Computed values

* RaNiS2 [Cmcm], wavelength: 430, thickness: 400, diameter: 20, bias: 0.8, gap: HSE06, bands: semilocal, electron mobility: 26: AMSET (on r²SCAN+U's bands) (remark: with an input set by hand) mobility of holes in the photodiode 1.4 cm²/(V s)
* HgIn2O4 [Fd-3m], wavelength: 610, thickness: 2000, diameter: 50, bias: 3, gap: HSE06, bands: semilocal, hole mobility: 20: a device simulation on DFT inputs (remark: with an input set by hand) mobility of holes in the photodiode 20.0 cm²/(V s)
* CsMg4Sb2P [P4/mmm], wavelength: 355, thickness: 2000, diameter: 80, bias: 5, gap: HSE06, bands: semilocal, electron mobility: 200: AMSET (on r²SCAN's bands) (remark: with an input set by hand) mobility of holes in the photodiode 21.9 cm²/(V s)